PBEsol ΔSCF on HSE06 geometries predicts that a Si atom (bonded to 3 O at 1.61 to 1.65 Å and 1 Si at 2.49 Å; 1.2 Å from the defect's centre; 5.6 Å into the amorphous SiO2 from the interface) at an O vacancy (charge 0; 5.2 Å into the amorphous SiO2 from the interface) in a stack of SiO<sub>2</sub> on (001) silicon (model 2) (remark: atoms' shifts narrowly missed their lab check; one small model of the interface; the frozen core made Si's shifts 12% too large in test molecules) has a core-level Si 2p binding-energy shift (relative to the same atom without the defect) of -0.57 eV, an initial-state part of the Si 2p shift (relative to the same atom without the defect) of -0.07 eV and a final-state (screening) part of the Si 2p shift (relative to the same atom without the defect) of -0.50 eV. HSE06 ΔSCF on r²SCAN geometries gives zinc on a lattice site paired with an oxygen interstitial in diamond cubic elemental silicon (charge 0, atom: Si with 1 O at 1.73 Å and 3 Si at 2.33 to 2.48 Å, 1.7 Å from the defect) (remark: such values missed their lab check; one k-point can split like atoms by about 0.3 eV; the frozen core may make Si's shifts 10 to 20% too large) a core-level Si 2p binding-energy shift (relative to the perfect crystal) of 1.27 eV. PBEsol ΔSCF on r²SCAN geometries predicts that a hydrogen interstitial paired with a hydrogen interstitial in 4H-carborundum (4H polytype, charge 0, atom: Si with 4 C at 1.87 to 1.92 Å, 1.9 Å from the defect) (remark: such values missed their lab check; the frozen core may make Si's shifts 10 to 20% too large) has a core-level Si 2p binding-energy shift (relative to the same site in the perfect crystal) of 0.07 eV and a core-level Si 2p binding-energy shift (relative to the mean over Si's sites in the perfect crystal) of 0.09 eV. HSE06 ΔSCF gives a Si atom (bonded to 1 O at 1.62 Å and 3 C at 1.89 to 1.90 Å; 0.7 Å into the 4H-SiC from the interface at the Si face (0001) of 4H-SiC) in a stack of SiO<sub>2</sub> on the polar planes of SiC (4H polytype) (remark: atoms' shifts narrowly missed their lab check; one small model of the interface; the frozen core made Si's shifts 12% too large in test molecules) a core-level Si 2p binding-energy shift (relative to the mean line inside the 4H-SiC) of 0.64 eV. HSE06 ΔSCF on r²SCAN geometries predicts that an oxygen vacancy in sinoite (disilicon dinitride oxide) (charge -2, atom: Si with 3 N at 1.77 to 2.10 Å and 2 Si at 2.37 to 2.41 Å, 1.2 Å from the defect) (remark: such values missed their lab check; the frozen core may make Si's shifts 10 to 20% too large) has a core-level Si 2p binding-energy shift (relative to the perfect crystal) of -3.29 eV.